According to DFT-r2SCAN, an O atom (bonded to 4 Zn; 3.50 Å from the defect) at an O vacancy (charge +2; the missing O was bonded to 1 In, 1 Ga and 2 Zn; nearest metals Zn at 1.6 Å, In at 2.3 Å, Zn at 2.3 Å, Ga at 2.7 Å and In at 3.4 Å) in a-InGaZnO4 obtained at a quenching rate of 270 K ps⁻¹ (remark: such values missed their lab check; a learned potential made the glass) has a NQCC C_Q for ¹⁷O of 3.24 MHz and a η (EFG) of 0.54.